Computed values

## ordered WTe0.75Se2.25 [P1, #1]
hybrid DFT (HSE06) results
remark: doubtful: it includes the strain energy of another functional's geometry
formation energy: -0.16 eV per atom

## ErSnGe [Cmcm, #63]
DFT (PBEsol) results
formation energy: -0.64 eV per atom

## ordered PdPtNi2Si0.5Ge1.5 [Pm, #6]
DFT (PBEsol) results
formation energy: -0.53 eV per atom

## Ti3CuGa3 [C2/m]
PET-OMat-S (machine-learned potential) results
formation energy: -0.35 eV per atom

## Ta8Nb3 [C2/m, #12]
hybrid DFT (HSE06) results
remark: doubtful: it includes the strain energy of another functional's geometry
formation energy: 0.00 eV per atom

## In8PAs3Sb4 [Pmm2]
DFT (r2SCAN) results
formation energy: -0.29 eV per atom

## Be3ZnTe2S2 [Cmm2, #35]
hybrid DFT (HSE06) results
formation energy: -0.70 eV per atom

## ordered Ta0.375Nb0.625Co [Cm, #8]
vdW-DF2 results
remark: doubtful: it includes the strain energy of another functional's geometry
formation energy: -0.17 eV per atom

## ordered Ba0.75Ca0.25O [Pm-3m, #221]
hybrid DFT (HSE06) results
remark: doubtful: two programs disagree under PBEsol
formation energy: -2.60 eV per atom

## Rh6Al6SiGe2 [R-3, #148]
PET-MAD-S 1.6 (machine-learned potential) results
formation energy: -0.78 eV per atom

## K2HgSeTe [P2_1/m, #11]
MACE-MPA-0 (machine-learned potential) results
formation energy: -0.82 eV per atom

## NiSeS [P2_13, #198]
MACE-MPA-0 (machine-learned potential) results
formation energy: -0.22 eV per atom

## Ti5IrGa2 [I4/mmm, #139]
DFT (r2SCAN) results
formation energy: -0.55 eV per atom

## MoPtPdNi [P4mm, #99]
PET-OMat-S (machine-learned potential) results
formation energy: -0.15 eV per atom

## ordered Mn2Ga0.5Al0.5 [Cmmm, #65]
DFT (PBEsol) results
formation energy: -0.22 eV per atom

## indium vanadate-I
MS1 results
remark: doubtful: it includes the strain energy of another functional's geometry
formation energy: -2.10 eV per atom

## Ag2AlTe3 [Cc, #9]
r2SCAN+SOC results
remark: doubtful: it includes the strain energy of another functional's geometry
formation energy: -0.27 eV per atom

## Au3Cu2 [C2/m, #12]
DFT (r2SCAN) results
formation energy: -0.03 eV per atom

## ordered PbSn2Cd0.5Hg0.5Te4 [Fmmm, #69]
SG4 results
formation energy: -0.27 eV per atom

## Zn6SnO8 [Fm-3m, #225]
hybrid DFT (HSE06) results
formation energy: -1.44 eV per atom

## Ti5Ni6Al [Immm]
r2SCAN-L results
remark: doubtful: it includes the strain energy of another functional's geometry
formation energy: -0.42 eV per atom

## Au5Cu2 [C2/c, #15]
hybrid DFT (HSE06) results
remark: doubtful: it includes the strain energy of another functional's geometry
formation energy: -0.03 eV per atom

## ordered CdS0.2Se0.8 [I4/m, #87]
DFT (r2SCAN) results
formation energy: -0.65 eV per atom

## ordered RbPt2Se1.5S1.5 [P1, #1]
PET-OMat-S+D3(BJ) (machine-learned potential) results
formation energy: -0.65 eV per atom

## Pb3O4 [P42/mbc]
r2SCAN+rVV10 results
formation energy: -1.20 eV per atom
observed: formation enthalpy = -718.4 kJ/mol, or -1.064 eV/atom (298.15 K)

## Cd2AlIn3O8 [R-3m]
TPSS results
remark: doubtful: it includes the strain energy of another functional's geometry
formation energy: -1.72 eV per atom

## RhAuCuZn [F-43m, #216]
hybrid DFT (HSE06) results
remark: doubtful: it includes the strain energy of another functional's geometry
formation energy: -0.27 eV per atom

## Pd3Cu4 [R-3]
MS-B86bl results
remark: doubtful: it includes the strain energy of another functional's geometry
formation energy: -0.11 eV per atom

## ordered InTa0.5Nb0.5O4 [P2, #3]
TM results
formation energy: -2.41 eV per atom

## SrY4Pt4 [C2/m, #12]
SG4 results
remark: doubtful: it includes the strain energy of another functional's geometry
formation energy: -0.95 eV per atom

## ordered Sc2Te0.25Se0.75 [Amm2, #38]
hybrid DFT (HSE06) results
formation energy: -0.96 eV per atom

## KBr2 [C2/m, #12]
hybrid DFT (HSE06) results
remark: doubtful: it includes the strain energy of another functional's geometry
formation energy: -1.30 eV per atom